DFT results

With the Bethe-Salpeter equation for an X-ray absorption spectrum (on r2SCAN's bands), we obtain for (PH2F2)(BF4) (P1) a cross-section at the first peak of the P K edge by the Bethe-Salpeter equation of 0.63 Mb. With DFT (PBEsol), we obtain for Nd$_{3}$Th$_{4}$N$_{7}$ (R3) (wavelength: 633, thickness: 10) a redness a* of 6, a yellowness b* of -18, a chroma C* of 19, a share of sunlight that a flat surface absorbs of 46 %, a transmittance of daylight through a film 10 nm thick of 81 % and a width of the hyperbolic range of photon energy of 0.00 eV. With r2SCAN meta-GGA, we obtain for MgAl$_{2}$O$_{4}$ (P4$_{1}$22) a lattice thermal conductivity along a at 300 K by the Boltzmann equation in r2SCAN of 45.52 W/(m K), a lattice thermal conductivity along b at 300 K by the Boltzmann equation in r2SCAN of 45.52 W/(m K), a lattice thermal conductivity along c at 300 K by the Boltzmann equation in r2SCAN of 47.70 W/(m K), a free path beyond which half of the heat is carried at 300 K by the Boltzmann equation in r2SCAN of 131.0 nm, a mean lattice thermal conductivity with one isotope of each element at 300 K by the Boltzmann equation in r2SCAN of 46.99 W/(m K) and a share of the heat-carrying phonons' scattering that is by four-phonon collisions at 300 K by the Boltzmann equation in r2SCAN of 2.0 %. As measured, MgAl2O4 (Fd-3m) has a thermal conductivity of 15 W/(m K) (ceramic). As measured, MgAl2O4 (spinel, Fd-3m) has a thermal conductivity of 15.1 W/(m K) (ceramic). Calculations on Pd3SnO8 (P21/c) with r2SCANh yield a calculated band gap of 1.06 eV. Calculations on Cu$_{2}$SCl (P-4m2) with r2SCAN meta-GGA yield a shear modulus of 17 GPa and a Young's modulus of 46 GPa. Calculations on the (10-10) surface of NiAs-type TiSe (P63/mmc) with r2SCAN+D4 yield a work function of 4.08 eV. Calculations on SrPb4Te5 (I4/mmm) with r2SCAN+rVV10 yield a volume of 34.8 Å³/atom. Calculations on Cu4Be3Zn (P4/mmm) with r2SCAN meta-GGA yield a shear modulus of 68 GPa and a Young's modulus of 176 GPa.